DFT results

1. ordered In0.5Al0.5S in C2, no. 5: HSEsol calculated lowest direct band-gap energy E_dir 2.183 eV, mh* (harmonic average over directions) 1.036 m₀
2. (010)-oriented Ca2AlSi surface in Amm2, no. 38, 6.6 Å thick layer: LDA near-Fermi-level density of states (DOS, window half-width ≈ 0.2 eV) 0.664 states/eV per atom
3. (100)-oriented NbW2 surface in Cmmm, no. 65, 8.0 Å thick layer: HSE E_vac − EF 4.09 eV
4. Sn4Ge3 in P1: r²SCAN near-Fermi-level density of states (DOS, window half-width ≈ 0.4 eV) 0.084 states/eV per atom
5. Al2SiO5 in Pnnm, Bi substituting for Al (6-fold site), 1 in 8: HSE calculated largest Eg near the Fermi energy 4.970 eV, calculated E_LUMO − E_HOMO 4.970 eV; vs experiment: undoped Al2SiO5 (andalusite, Pnnm): band gap = 9.2 eV (300 K, normal-incidence specular reflectance)
6. Fe6Mn2Co in R-3: vdW-DF2 (remark: doubtful: it includes the strain energy of another functional's geometry) ΔH_mix relative to Fe2Co (P-3m1) and Fe2Mn (P-3m1) 7.932 meV atom⁻¹
7. ordered Al1.5Ga2.5C3 in Pm, no. 6: LAK me* 0.26 m₀
8. (110)-oriented MgVO3 surface in Cmcm, no. 63, 4.7 Å thick layer: GGA-PBEsol net magnetization 0.20 Bohr magnetons per atom
9. (11-20)-oriented CrRu3 surface in P-6m2, no. 187, 8.0 Å thick layer: HSE (remark: doubtful: it includes the strain energy of another functional's geometry) surface energy γ 3.05 J/m^2
10. (110)-oriented disodium peroxide surface in Cmce, no. 64, 4.3 Å thick layer: MACE-MPA-0 (machine-learned potential) surface energy γ 0.46 J/m^2
11. manganese aluminium boride MAB phase, Pd substitutional on Al, site fraction 1/5: PBEsol+DMFT largest persistent d-electron local moment in the paramagnet 1.120 Bohr magnetons, largest unscreened (instantaneous) d-shell local moment 2.217 Bohr magnetons
12. HfZr5C5 in P-1, no. 2, neutral Zr monovacancy (site 3 of 3), calculated in a cell of 33 atoms: r²SCAN average outward relaxation of the first-neighbor shell around the defect 0.144 Å, largest displacement magnitude among host-lattice atoms 0.178 Å
13. RbGaCr2O8 in C2/m, no. 12, vanadium substitutional on Cr, site fraction 1/6: HSE calculated largest Eg near the Fermi energy 2.002 eV, calculated E_LUMO − E_HOMO 2.002 eV, M_tot per cell 1 Bohr magnetons, highest spin moment of any atom 0.759 Bohr magnetons
14. Rb2GeClI3 in Immm, no. 71: HSE volume per atom 41.6 Å^3/atom
15. KNa2P in Pmmn, no. 59: GGA-PBEsol (remark: without LO-TO splitting) highest optical phonon frequency at Γ 229 1/cm
16. WSSe in Pmma, no. 51, two-dimensional structure, layer count 2: rev-vdW-DF2 electron affinity (EA) 3.94 eV
17. Ta3NbCo12 in Cmmm, neutral Ta vacancy (site 1 of 2), 32-atom cell: PBEsol+DMFT largest persistent d-electron local moment in the paramagnet 0.438 Bohr magnetons, largest unscreened (instantaneous) d-shell local moment 1.732 Bohr magnetons
18. Li2FeAlO4 in Pmn21, no. 31, neutral O monovacancy (site 1 of 3), supercell size: 32 atoms, reference: pure elements: GGA-PBEsol (remark: doubtful) defect formation enthalpy ΔHf 4.40 eV
19. SrCaAuAg in F-43m, no. 216: MACE-MPA-0 (machine-learned potential) G_VRH 13.63 GPa, E_VRH 35.90 GPa, elastic stiffness constant C11 54.71 GPa, elastic stiffness constant C12 21.64 GPa, elastic stiffness constant C44 11.98 GPa, Poisson's ratio (Hill) 0.317
20. ordered PdGeS2Te0.5Se0.5 in Cm, no. 8: r2SCAN+rVV10 enthalpy of formation -0.40 eV/atom
21. HfCoNiIn in F-43m, no. 216: GGA-PBEsol lowest optical phonon frequency at Γ (imaginary shown as negative) 145.2 1/cm
22. (11-20)-oriented Ti4AlGeN2 surface in P-6m2, no. 187, 7.4 Å thick layer: GGA-PBEsol E_vac − EF 3.49 eV
23. Sn3Ge4 in R-3m, no. 166, Ga substitutional on Ge (site 2 of 4), site fraction 1/24: GGA-PBEsol (remark: doubtful: it relaxed to a cell whose proportions differ from the given one's by over 8%) substitution energy E_sub 0.12 eV
24. HfCoGe in P4/nmm, no. 129, neutral Ge monovacancy, supercell size: 24 atoms, reference: pure elements: r2SCAN-L (remark: doubtful: it includes the strain energy of another functional's geometry) defect formation enthalpy ΔHf 3.15 eV
25. SrY3Zn4 in P4/mmm, no. 123, neutral interstitial H, supercell size: 32 atoms, reference: pure elements: PET-OMAD-S (machine-learned potential) defect formation enthalpy ΔHf -0.47 eV
26. (100)-oriented orthorhombic perovskite CaVO3 surface, 8.0 Å thick layer: GGA-PBEsol near-Fermi-level density of states (DOS, window half-width ≈ 0.4 eV) 0.409 states/eV per atom, spin polarisation near the Fermi level 39.91 %, highest spin moment of any atom 0.869 Bohr magnetons
27. beta-SrCN2 in R-3m, (11-20) surface, 7.9 Å film: r²SCAN surface energy γ 0.63 J/m^2
28. Cd2ZnSeTe2 in Cmc21, (010) surface, 3.8 Å film: HSE calculated lowest direct band-gap energy E_dir 2.696 eV
29. (110)-oriented Fr2Se3 surface in Cmc21, no. 36, 6.5 Å thick layer: PET-MAD-S 1.6 (machine-learned potential) surface energy γ 0.21 J/m^2
30. YZrZn2 in P4/mmm: HSE (remark: doubtful: it includes the strain energy of another functional's geometry) enthalpy of formation -0.31 eV/atom
31. Y6As2SbBi3 in P-1, no. 2, neutral Y monovacancy (next to 2 As, 3 Bi and 1 Sb), calculated in a cell of 36 atoms: r²SCAN near-Fermi-level density of states (DOS, window half-width ≈ 0.4 eV) 0.260 states/eV per atom
32. Li2PdI6, two-dimensional structure: HISS electron affinity (EA) 5.34 eV